First-principles data

NdMnB4 (Pbam), (111) surface
functional: r²SCAN
work function: 3.03 eV

scandium zirconium phosphide (Sc₄ZrP₅) (Immm), (010) surface plane
functional: r²SCAN
work function: 3.99 eV

Li2Ti3Pd2AgIn3 (Imm2), (110) surface
functional: r²SCAN
work function: 3.40 eV

bcc Hg, (211) surface plane
functional: r²SCAN
work function: 4.35 eV
expt.: Hg (solid, R-3m): work function = 4.43 eV (polycrystal, 173 K)

PdGa2 (Fm-3m), (110) surface
functional: r²SCAN
work function: 4.57 eV

hafnium copper silicide (HfCuSi) (Pnma), (112) surface plane
functional: GGA-PBEsol
work function: 4.36 eV

SbTe2 (P-3m1), (01-11) surface
functional: r2SCAN+rVV10
work function: 4.77 eV

Hg-Cd compound HgCd₂ (I4/mmm), (100) surface plane
functional: r2SCAN+rVV10
work function: 4.10 eV

TiV3O (P4/mmm), (102) surface
functional: GGA-PBEsol
work function: 4.75 eV

magnesium niobium silicide (MgNb₂Si₂) (P4/mbm), (211) surface plane
functional: r²SCAN
work function: 4.16 eV

tantalum nitride (Ta₅N₆) (P6₃/mcm), (112̄0) surface plane
functional: r²SCAN
work function: 3.84 eV

Li-Mg-Ga compound Li₂MgGa₄ (P6₃/mmc), (213̄0) surface plane
functional: r²SCAN
work function: 3.69 eV

hafnium telluride (HfTe₂) (R3̄m), (0001) surface plane
functional: r2SCAN+D4
work function: 4.86 eV

cobalt nickel silicide (CoNi₃Si₈) (Pm3̄m), (100) surface plane, no spin
functional: r²SCAN
work function: 4.64 eV

L12 Cu₃Al (Pm3̄m), (221) surface plane
functional: r²SCAN
work function: 4.64 eV

TiFe8Ru2Si9 (R-3m), (11-20) surface, no spin
functional: GGA-PBEsol
work function: 4.93 eV

vanadium oxide (VO₂) (I4/m), (100) surface plane
functional: r²SCAN
work function: 5.58 eV
expt.: VO2 (P21/c): work function = 4.81 eV

magnesium niobium boride (MgNbB₄) (Immm), (112) surface plane
functional: r²SCAN
work function: 4.05 eV

Fe-Co-Rh compound Fe₃Co₃Rh₂ (P4/mmm), (104) surface plane
functional: r²SCAN
work function: 4.80 eV

Mo2TcSi (P42/mmc), (210) surface
functional: r²SCAN
work function: 4.39 eV

Sc5O6 (C2/m), (11-1) surface
functional: r²SCAN
work function: 2.96 eV

Sr3La3Bi2Se4 (P-3m1), (01-14) surface
functional: r2SCAN+rVV10
work function: 2.68 eV

Ta3N (R-3c), (01-12) surface
functional: r²SCAN
work function: 4.10 eV

nickel aluminum silicide (NiAlSi) (F4̄3m), (100) surface plane, no spin
functional: r²SCAN
work function: 4.16 eV